Sr2MgCu (space group P4mm)
functional: r2SCAN+SOC
density of states within about 0.2 eV of the Fermi level: 0.532 states/eV per atom
mean Fermi velocity: 5.056 10⁵ m/s

CaMgPd2Zn (space group I-4m2)
functional: PBEsol
density of states within about 0.2 eV of the Fermi level: 0.358 states/eV per atom
Drude plasma energy (mean over directions): 5.296 eV
Drude plasma energy (in the basal plane): 5.212 eV
Drude plasma energy (along c): 5.461 eV
resistivity times mean free path, ρλ (mean over directions): 14.49 10⁻¹⁶ Ω m²
resistivity times mean free path, ρλ (in the basal plane): 15.12 10⁻¹⁶ Ω m²

NbRhZr2 (space group P4/mmm), constrained to the Zr2NbAu lattice
functional: LDA+SOC
density of states within about 0.2 eV of the Fermi level: 1.156 states/eV per atom
mean Fermi velocity: 3.406 10⁵ m/s

Ta2TiVSi4 (space group Pmm2)
functional: HISS
remark: doubtful: it relaxed to a cell whose proportions differ from the given one's by over 8%
density of states within about 0.2 eV of the Fermi level: 0.293 states/eV per atom

Cu3Au-type MnNi3, -0.8% isotropic strain within the (001) plane
functional: rSCAN
density of states within about 0.2 eV of the Fermi level: 0.497 states/eV per atom
mean Fermi velocity: 4.575 10⁵ m/s
spin polarisation near the Fermi level: -26.41 %
largest spin moment on one atom: 3.601 μB
observed: unstrained MnNi3 (Pm-3m): ordered moment = 3.2 μB (for Mn, ordered alloy)

AlCuMg6 (space group Amm2)
functional: HSE06
remark: doubtful
density of states within about 0.2 eV of the Fermi level: 0.289 states/eV per atom

AuSbSr (space group P-6m2)
functional: PBEsol
density of states within about 0.2 eV of the Fermi level: 0.203 states/eV per atom

CuLaSi3 (space group I4mm)
functional: r2SCAN+rVV10
density of states within about 0.2 eV of the Fermi level: 0.378 states/eV per atom

AlMgNi2 (space group P4/mmm), constrained to the MgPt2Al lattice
functional: LDA
density of states within about 0.2 eV of the Fermi level: 0.549 states/eV per atom
mean Fermi velocity: 4.522 10⁵ m/s

NiRu2Sc3 (space group P4/mmm)
functional: r2SCAN+rVV10
density of states within about 0.2 eV of the Fermi level: 0.372 states/eV per atom

TiHfSb (space group I4/mmm)
functional: HSE06
density of states within about 0.2 eV of the Fermi level: 0.702 states/eV per atom
elastic constant C11: 128.6 GPa
elastic constant C12: 92.99 GPa
elastic constant C13: 95.68 GPa
elastic constant C33: 226.3 GPa
elastic constant C44: -8.15 GPa

CHf2Pb MAX phase, +0.75% isotropic strain within the (0001) plane
functional: HSE06
density of states within about 0.2 eV of the Fermi level: 0.316 states/eV per atom
energy relative to the unstrained cell: 2.033 meV/atom
mean in-plane stress, positive in tension: 2.349 GPa